Relaxed structures from a DFT study of Y on La's site next to a vacancy of O in La2O3 (P-3m1); on the O site with 6 La at 2.73 Å

They can include metastable forms, forms that only their symmetry keeps from distorting, and reference structures, such as a clean host or a free molecule. Many lattices were held, and may come from another functional. Learned potentials proposed many of the starting structures, and made any amorphous part.

A supercell with the defect (47 La, 71 O and 1 Y atoms), relaxed in r2SCAN:
119
Lattice="0 13.6321 0 11.8057 -6.816 0 0 -6.816 -12.254" pbc="T T T"
O 7.874 -6.821 -12.251
O 7.867 -0.004 -12.25
O 0.019 -6.812 -12.248
O 3.918 -6.814 -12.245
O 9.839 -3.409 -12.245
O 0.004 0.024 -12.248
O 3.931 0.023 -12.247
O 5.9 3.407 -12.246
La 9.861 -7.958 -10.752
La 7.879 -4.559 -10.751
La 11.795 -4.52 -10.75
La 5.879 -1.141 -10.752
La 7.862 2.256 -10.752
La 1.969 5.726 -10.773
La 11.779 -11.407 -10.722
La 5.919 -7.965 -10.748
La 3.962 -4.592 -10.723
La 1.969 -1.067 -10.713
La 9.823 -1.149 -10.747
La 3.943 2.297 -10.75
O 7.89 -9.101 -10.098
O 5.926 -5.702 -10.076
O 9.845 -5.684 -10.088
O 0.031 -2.292 -10.097
O 3.905 -2.293 -10.097
O 7.851 -2.284 -10.098
O 5.894 1.132 -10.088
O 9.815 1.114 -10.076
O 1.967 1.189 -10.074
O 0.001 4.561 -10.089
O 3.935 4.561 -10.087
O 1.967 -5.661 -10.032
O 11.784 -11.372 -8.268
O 5.919 -7.962 -8.295
O 9.854 -7.956 -8.312
O 3.957 -4.557 -8.267
O 7.873 -4.549 -8.301
O 11.796 -4.53 -8.292
O 1.969 -1.103 -8.277
O 5.886 -1.14 -8.311
O 9.822 -1.146 -8.294
O 3.943 2.286 -8.291
O 7.868 2.266 -8.302
O 1.968 5.685 -8.287
La 5.918 -5.692 -7.624
La 9.839 -5.683 -7.639
La 0.006 -2.279 -7.644
La 3.929 -2.281 -7.644
La 7.853 -2.283 -7.643
La 11.803 -2.257 -7.645
La 5.901 1.133 -7.639
La 9.823 1.125 -7.625
La 1.967 1.169 -7.634
La 7.888 4.533 -7.644
La 3.938 4.56 -7.644
La 1.968 7.953 -7.619
O 7.888 -6.82 -6.121
O 11.794 -6.804 -6.117
O 1.967 -3.397 -6.141
O 5.909 -3.392 -6.123
O 9.81 -3.415 -6.118
O 3.948 0.014 -6.114
O 7.852 -0.003 -6.121
O 11.792 -0.015 -6.124
O 1.966 3.395 -6.12
O 5.932 3.401 -6.117
O 9.832 3.425 -6.123
O 3.95 6.798 -6.123
La 9.844 -7.948 -4.61
La 3.939 -4.543 -4.613
La 7.884 -4.535 -4.607
La 1.968 -1.132 -4.639
La 5.896 -1.132 -4.611
La 9.823 -1.132 -4.628
La 0.007 2.265 -4.63
La 3.928 2.262 -4.629
La 7.857 2.28 -4.607
La 11.8 2.275 -4.616
La 1.968 5.668 -4.62
La 5.918 5.683 -4.628
O 3.921 -2.27 -3.954
O 11.788 -2.279 -3.973
O 1.967 1.124 -3.966
O 9.834 1.144 -3.964
O 3.953 4.535 -3.974
O 1.967 7.943 -3.971
O 5.907 7.958 -3.964
O 0.015 11.363 -3.955
O 9.853 -5.67 -3.936
O 7.862 -2.267 -3.945
O 5.888 1.145 -3.936
O 7.88 4.548 -3.944
O 7.883 -4.543 -2.159
O 1.969 -1.056 -2.169
O 5.891 -1.133 -2.159
O 9.825 -1.124 -2.177
O 0.099 2.233 -2.167
O 3.836 2.231 -2.167
O 7.859 2.273 -2.16
O 1.968 5.656 -2.178
O 5.915 5.691 -2.177
O 9.851 5.684 -2.159
O 0.003 9.094 -2.174
O 3.931 9.093 -2.174
Y 1.967 1.106 -1.67
La 3.967 4.529 -1.551
La 9.876 -5.673 -1.506
La 3.914 -2.255 -1.51
La 7.863 -2.266 -1.505
La 11.773 -2.285 -1.549
La 5.865 1.143 -1.506
La 9.833 1.146 -1.514
La 7.879 4.55 -1.506
La 1.967 7.94 -1.518
La 5.907 7.96 -1.513
La 0.024 11.379 -1.51
O 9.854 -3.425 -0.03
O 5.885 3.388 -0.031
O 1.968 10.259 -0.032
